Compound & System & Functional & Remark & Result \\
\hline
O-site vacancy in amorphous quaternary In–Ga–Zn–O, In:Ga:Zn = 2:1:2 & Fermi level at the conduction band edge, relative to ½O$_2$ & HSE06 (relaxed in HSE06) & a learned potential made the glass; not checked against measurements & standard deviation over samples of the formation energy at the most stable site, charge +2 0.20 eV \\
interstitial hydrogen in amorphous indium magnesium oxide (In:Mg = 5:1) & Fermi level at the conduction band edge, relative to ½H$_2$ & HSE06 (relaxed in HSE06) & a learned potential made the glass; not checked against measurements & standard deviation over samples of the formation energy at the most stable site, charge +1 0.18 eV; sample-to-sample standard deviation of the defect formation energy at the lowest-energy site (q = -1, only hydride configurations counted at q = -1) 0.13 eV \\
interstitial hydrogen in amorphous indium tin oxide (In:Sn = 5:1) & Fermi level at the conduction band edge, relative to ½H$_2$ & HSE06 (relaxed in HSE06) & a learned potential made the glass; not checked against measurements & standard deviation over samples of the formation energy at the most stable site, charge +1 0.07 eV; sample-to-sample standard deviation of the defect formation energy at the lowest-energy site (q = -1, only hydride configurations counted at q = -1) 0.30 eV \\